{"compound": "NH2 adlayer on Al-terminated Al3Ti(110)", "system": "periodic surface cell of 1.4 square nanometres", "method": "rev-vdW-DF2", "remark": "the surface itself rearranges; may be far too high, as forms that rebuild the surface were set aside", "Φ(θ = 12.9 nm⁻²) [eV]": 2.58, "Δq_Bader per adsorbate (mean, negative for electron gain) at 12.9 nm⁻² [e]": -0.89, "Φ(θ = 15.0 nm⁻²) [eV]": 2.23, "Δq_Bader per adsorbate (mean, negative for electron gain) at 15.0 nm⁻² [e]": -0.87}
{"compound": "atomic H adsorbed on Ru/Si-terminated CsCl-type RuSi(110)", "method": "RPBE//rev-vdW-DF2", "remark": "the same calculation in rev-vdW-DF2 missed its lab check", "ΔEf (vs. H2(g)) [eV]": -0.09}
{"compound": "amorphous 1:3:2 indium-gallium-zinc oxide", "system": "Zn atom (bonded to 4 O; 2.48 Å from the defect) at an O vacancy holding two H (charge +2; as one H on metal and a hydroxyl; the missing O was bonded to 2 Ga and 1 Zn; nearest metals Ga at 1.7 Å, Zn at 1.9 Å, Ga at 2.5 Å, Ga at 3.1 Å and In at 3.5 Å)", "method": "DFT (r2SCAN)", "remark": "not checked against measurements; a learned potential made the glass; without the cell's charged background, about 0.2 eV higher per unit of positive charge; with the core hole its sign may differ", "Zn 1s XPS binding energy shift (initial-state approximation) referenced to the mean of all Zn sites in the defect-free film [eV]": 0.23, "initial-state ΔBE(Zn 1s) vs. the same atom without the defect [eV]": 0.39}
{"compound": "gaseous BiMe2(OSiMe3)", "method": "PBE0-D3(BJ)", "total dipole moment [D]": 1.99, "HOMO level [eV]": -6.77, "computed frontier orbital energy gap [eV]": 6.00, "ZPVE [kJ/mol]": 488.8, "absolute entropy at 298 K (standard state) [J/(mol K)]": 526, "strongest IR band position (harmonic) [cm⁻¹]": 951}
{"compound": "methylated amorphous SiO2 (a model of SiOCH), with 2.8 Si-CH3 and 1.4 OH per nm²", "system": "reaction [C4H12NSi]* + Ru(cymene)(chd) → [C4H12NSi]Ru(cymene)* + chd (Ru(cymene)(chd) = (1,3-cyclohexadiene)(p-cymene)ruthenium) at a full inhibitor layer of bis(dimethylamino)dimethylsilane (bound by SiMe2(NMe2)2 + H* → SiC4H12N* + C2H7N; 0.7 per nm²), 1.45 nm² cell, gas at 10 Pa", "method": "transition-state theory on optB88-vdW//r2SCAN+rVV10", "remark": "not checked against measurements; from a constrained structure, not a true saddle; one patch of a glass that a learned potential made; the products lie above the transition state; the slab may have a lower form; the top may be a constrained point on the way into the layer; with estimated vibrations", "log10(r_net / s⁻¹) per site at 150 °C, competing reactions neglected": -22.9, "log10(r_net / s⁻¹) per site at 250 °C, competing reactions neglected": -18.6, "log10(r_net / s⁻¹) per site at 350 °C, competing reactions neglected": -15.6}
{"compound": "bare Ru(0001) surface", "system": "reaction [C4H9S]* + RuCp2 → C5H5* + [C4H9S]Ru(C5H5) (RuCp2 = bis(cyclopentadienyl)ruthenium) at a full inhibitor layer of butanethiol (bound by BuSH → C4H9S* + ½ H2; 5.7 per nm²), less one molecule per cell,, surface cell area 1.57 nm², p = 10 Pa", "method": "transition-state theory on optB88-vdW//r2SCAN+rVV10", "remark": "not checked against measurements; from a constrained structure, not a true saddle; includes a rearrangement of the surface; the final products' energy is unknown; the top may be a constrained point on the way into the layer; with estimated vibrations", "log10(r_net / s⁻¹) per site at 150 °C, competing reactions neglected": -23.3, "log10(r_net / s⁻¹) per site at 250 °C, competing reactions neglected": -19.0, "log10(r_net / s⁻¹) per site at 350 °C, competing reactions neglected": -15.9}
{"compound": "α-Al2O3", "space_group": "R-3c", "system": "interstitial Al, charge 0, spin 1/2, about C3 symmetry, nucleus: Al with 3 O at 1.80 Å and 1 Al at 2.24 Å, part of the defect, 2.42 Å from the atom with the most spin", "method": "r2SCAN on HSE06 geometries", "remark": "the state is in doubt; the isotropic part lacks core polarization", "a_iso(²⁷Al) [MHz]": 389, "axial hyperfine coupling constant b of ²⁷Al with A∥ = a + 2b [MHz]": 44.3}
{"compound": "substrate-free Hf0.5Zr0.5O2 film 6 cation layers thick, cut parallel to the (001) plane of the tetragonal P42/nmc crystal", "system": "top and bottom each with 1 extra O as peroxide per 26 Å² cell, alternating atomic layers of Hf and Zr, (hkl) in the 3.6 × 3.6 × 5.2 Å setting", "method": "r2SCAN+rVV10", "remark": "the same calculation in HSE06 missed its lab check; the k-mesh can miss a band edge", "ionisation energy I from bulk Ev (mean of top and bottom faces) [eV]": 8.20}
{"compound": "rearranged F-containing amorphous HfO2 after adsorption of 6.7 HF/nm²", "system": "in-plane supercell area: 1.20 nm2", "method": "r2SCAN+rVV10", "remark": "a rebuilt layer, which a real surface needn't reach; one patch of a glass that a learned potential made", "vacuum-referenced VBM of the slab's upper half [eV]": -7.34, "LUMO level of the upper half of the slab relative to vacuum [eV]": -2.66}
{"compound": "the reaction MoF6* + SiI3* → MoF5* + SiFI3* on Si-terminated tetragonal MoSi2(112)", "method": "optB88-vdW//rev-vdW-DF2", "remark": "this method puts whole depositions too far uphill; an adsorbate has partly split", "reaction energy with each species adsorbed separately [eV]": -0.83}
{"compound": "Pt(001)/P4mm-PbTiO3(001)/Pt(001) junction in short circuit", "system": "21 cation planes thick, ending in TiO2, fcc Pt strained to fit the film, abrupt single-domain model", "method": "PBEsol on r2SCAN+rVV10 geometries", "remark": "the same calculation in r2SCAN+rVV10 missed its lab check; a band edge may be pinned at the Fermi level; includes any change in the interface's bonding", "ΔφBn on switching P from pointing toward the electrode to pointing away from it [eV]": 0.46}
{"compound": "Ga2O3 in the amorphous state", "system": "O atom (bonded to 3 Ga; to 4 Ga without the defect; 1.69 Å from the defect) at an O vacancy (charge +2; the missing O was bonded to 3 Ga; nearest metals Ga at 1.7 Å, Ga at 2.0 Å, Ga at 2.0 Å, Ga at 3.0 Å and Ga at 3.5 Å)", "method": "DFT (r2SCAN)", "remark": "such values missed their lab check; a learned potential made the glass; includes a lasting rearrangement of the glass", "¹⁷O quadrupole coupling C_Q (eQV_zz/h) [MHz]": 5.79, "quadrupolar asymmetry parameter ηQ": 0.28}
{"compound": "gaseous SiClBrI2", "system": "name: bromochlorodiiodosilane", "method": "ωB97M-V without VV10//ωB97X-D3(BJ)", "total dipole moment [D]": 0.42}
{"compound": "O-site N dopant in amorphous InGaZnO (In/Ga/Zn = 1/1/2)", "system": "charge -1, as a nitride ion, with N bonded to Ga at 1.86 Å, Ga at 1.92 Å, Zn at 1.93 Å, Zn at 2.03 Å", "method": "DFT (r2SCAN)", "remark": "a learned potential made the glass", "ω_max of the defect (harmonic, host fixed) [cm⁻¹]": 713, "Bader charge on that N atom [e]": -1.58}
{"compound": "decomposition of surface-bound Si2H6 to surface-bound SiH3SiH2 and H on Mo(110) with 5.3 coadsorbed Cl atoms per nm²", "system": "periodic surface cell of 1.12 square nanometres", "method": "r2SCAN+rVV10//rev-vdW-DF2", "remark": "not checked against measurements; an adsorbate has partly split; it may split as it lands; the layer rearranges into a higher form than its reference, and a lower one may exist; an adsorbed state may be short-lived", "reaction energy with each species adsorbed separately [eV]": 0.08}
{"compound": "InGaZnO4 (amorphous, initially bare) after HF adsorption to a surface coverage of 12.0 per square nanometer", "system": "in-plane supercell area: 1.16 nm2", "method": "RPBE//r2SCAN+rVV10", "remark": "a rebuilt layer, which a real surface needn't reach; one patch of a glass that a learned potential made", "ΔE_vac vs. the unmodified surface (referenced to the potential deep in the slab) [eV]": 0.92}